Calculations on Cs2Rb2Cl3Br [P4mm] with GGA-PBE yield a bulk modulus of 15 GPa.